Simulation summary

Task: estimate the HSE06 result for sodium metaniobate (No. 2).
Answer: calculated bandgap 5.20 eV
Experiment gives NaNbO3 (Pbcm) a band gap of 3.48 eV.

Q: What does r²SCAN give for YCuO3 (No. 57) (ISPIN = 1)?
A: The mass per unit volume is 5.52 g/cm3 and the crystal binding energy relative to isolated atoms is 5.61 eV per atom.

Task: estimate the r²SCAN result for Ti2MnCo3 (R-3m).
Answer: largest site-resolved magnetic moment 2.81 Bohr magnetons, magnetization 0.71 T, absolute spin polarisation at the Fermi level 13 % and energy gain of the FM state over the most stable alternative spin configuration 103 meV per magnetic atom

Q: What does r²SCAN give for calcium scandium oxide (No. 63)?
A: The mass per unit volume is 3.89 g/cm3, the formation energy ΔEcp relative to the most competing phases is 16 meV per atom and the crystal binding energy relative to isolated atoms is 6.75 eV per atom.
When CaSc2O4 (Pnma) is measured, the density is 3.89 g/cm³.

Q: What does r²SCAN give for TlBaBiTeO6 (No. 129)?
A: The net spin moment is 0.00 Bohr magnetons per atom.

Task: estimate the r²SCAN result for Ta2WSb (No. 129).
Answer: formation energy -0.07 eV per atom

Q: What does r²SCAN give for the SrScHf2N4 (31-1) surface (No. 12)?
A: The vacuum work function is 1.57 eV.

Task: estimate the r²SCAN result for Zr27C26 (Fm-3m).
Answer: bulk modulus K 222 GPa

Task: estimate the PBEsol result for a neutral Ni vacancy in Hf3NiAu2Al2Sn (Imm2).
Answer: change in net magnetic moment per vacancy 0.00 Bohr magnetons

Q: What does r2SCAN+rVV10 give for GaCrSe3 (No. 160)?
A: The calculated bandgap is 0.91 eV.

Q: What does r²SCAN give for Ir8ZnGa5As (P4mm)?
A: The formation energy is -0.33 eV per atom.

Task: estimate the HSE06 result for Ag2Te2Se (No. 166).
Answer: calculated bandgap 0.00 eV